compound & space group & case & theory & result & expt. \\
\hline
Mg$_5$CdS$_6$ & C2/m & - & DFT (r2SCAN) & volumetric mass density 3.26 g/cc; E$_{hull}$ (compound itself excluded from the hull) 26 meV/atom; energy of cohesion 3.79 eV per atom & - \\
Ca$_3$P$_2$F$_4$ & C222$_1$ & - & DFT (r2SCAN) & volumetric mass density 2.83 g/cc; energy of cohesion 4.93 eV per atom & - \\
Zn$_3$CoTe$_4$ & P$\bar{4}$3m & - & r²SCAN+rVV10 & volumetric mass density 5.75 g/cc; E$_{hull}$ (compound itself excluded from the hull) 55 meV/atom; energy of cohesion 2.89 eV per atom & - \\
MnNiAl$_4$ & P1 & - & DFT (r2SCAN) & volumetric mass density 4.54 g/cc; energy of cohesion 4.00 eV per atom; density of states at the Fermi energy 0.259 per eV per atom & - \\
Cu$_2$ZnO$_4$ & I4$_1$/amd & - & r²SCAN+U & volumetric mass density 5.59 g/cc; E$_{hull}$ (compound itself excluded from the hull) 75 meV/atom & - \\
Zr3GeN2 & P63/mmc & - & DFT (r2SCAN) & volumetric mass density 7.14 g/cc; E$_{hull}$ (compound itself excluded from the hull) 102 meV/atom; energy of cohesion 6.58 eV per atom; density of states at the Fermi energy 0.30 per eV per atom & - \\
Tl3AsS3 & P213 & - & r²SCAN+rVV10 & volumetric mass density 6.93 g/cc; E$_{hull}$ (compound itself excluded from the hull) -25 meV/atom; energy of cohesion 3.16 eV per atom & Tl3AsS3 (ellisite, R3m): density = 7.04 g/cm³ (X-ray density, X-ray diffraction) \\
PtGa$_2$O$_5$ & C2/m & - & DFT (r2SCAN) & volumetric mass density 7.06 g/cc; E$_{hull}$ (compound itself excluded from the hull) 22 meV/atom; energy of cohesion 4.71 eV per atom & - \\
W$_8$N & Fmm2 & - & DFT (r2SCAN) & volumetric mass density 18.69 g/cc; E$_{hull}$ (compound itself excluded from the hull) 73 meV/atom; energy of cohesion 7.65 eV per atom; density of states at the Fermi energy 0.45 per eV per atom & - \\
TiTa2 & P-3m1 & - & r²SCAN+D4 & volumetric mass density 12.83 g/cc; E$_{hull}$ (compound itself excluded from the hull) 55 meV/atom; density of states at the Fermi energy 1.24 per eV per atom & - \\
diphosphorus pentoxide & P4$_1$22 & - & DFT (r2SCAN) & volumetric mass density 2.84 g/cc; E$_{hull}$ (compound itself excluded from the hull) 117 meV/atom; energy of cohesion 4.97 eV per atom & P4O10 (amorphous): cohesive energy = 1626.8 kcal/mol (atomization enthalpy at 298 K, thermochemical enthalpies); P4O10 (phase not stated): density = 2300 kg/m³ (298 K) \\
LiIn2GeSb & I212121 & no spin & DFT (r2SCAN) & volumetric mass density 5.34 g/cc; energy of cohesion 2.83 eV per atom; density of states at the Fermi energy 0.001 per eV per atom & - \\
Sr2Mg4InGa2AlN8 & P2/m & - & DFT (r2SCAN) & volumetric mass density 4.67 g/cc; E$_{hull}$ (compound itself excluded from the hull) 16 meV/atom; energy of cohesion 4.23 eV per atom & - \\
YAg & Cmcm & - & DFT (r2SCAN) & volumetric mass density 6.63 g/cc; E$_{hull}$ (compound itself excluded from the hull) 25 meV/atom; energy of cohesion 3.79 eV per atom; density of states at the Fermi energy 0.88 per eV per atom & - \\
lithium metasilicate & Cmc2$_1$ & - & DFT (r2SCAN) & volumetric mass density 2.55 g/cc; E$_{hull}$ (compound itself excluded from the hull) -42 meV/atom; energy of cohesion 5.46 eV per atom & density = 2.52 g/cm³ \\
LiIn$_2$N$_2$ & R$\bar{3}$m & - & r²SCAN+rVV10 & volumetric mass density 5.85 g/cc; energy of cohesion 3.34 eV per atom & - \\
NaPt2Si2 & I4/mmm & - & DFT (LDA) & volumetric mass density 9.18 g/cc; E$_{hull}$ (compound itself excluded from the hull) 117 meV/atom; density of states at the Fermi energy 0.33 per eV per atom & - \\
Hf10CuGa2Sb5 & Cm & - & r²SCAN+rVV10 & volumetric mass density 12.16 g/cc; E$_{hull}$ (compound itself excluded from the hull) -4 meV/atom; energy of cohesion 5.70 eV per atom; density of states at the Fermi energy 0.41 per eV per atom & - \\
La2MgPd3Be12 & P6/mmm & - & DFT (r2SCAN) & volumetric mass density 5.27 g/cc; E$_{hull}$ (compound itself excluded from the hull) 137 meV/atom; energy of cohesion 3.97 eV per atom; density of states at the Fermi energy 0.45 per eV per atom & - \\
LiCu$_4$B$_{10}$C$_{10}$N$_{10}$I$_5$ & Pm & - & r²SCAN+rVV10 & volumetric mass density 3.57 g/cc & - \\
Zn$_2$TiGeN$_4$ & I$\bar{4}$ & - & DFT (r2SCAN) & volumetric mass density 5.47 g/cc; E$_{hull}$ (compound itself excluded from the hull) 26 meV/atom; energy of cohesion 4.51 eV per atom & - \\
Zn$_3$InO$_4$ & I$\bar{4}$2m & - & DFT (r2SCAN) & volumetric mass density 5.95 g/cc; E$_{hull}$ (compound itself excluded from the hull) 128 meV/atom; energy of cohesion 3.73 eV per atom; density of states at the Fermi energy 0.13 per eV per atom & - \\
ScNb$_9$ & P4/m & - & DFT (r2SCAN) & volumetric mass density 7.87 g/cc; E$_{hull}$ (compound itself excluded from the hull) 56 meV/atom; energy of cohesion 6.11 eV per atom; density of states at the Fermi energy 1.39 per eV per atom & - \\
ReMn$_2$ & P6$_3$/mmc & - & DFT (r2SCAN) & volumetric mass density 13.12 g/cc; energy of cohesion 4.62 eV per atom; density of states at the Fermi energy 0.849 per eV per atom & - \\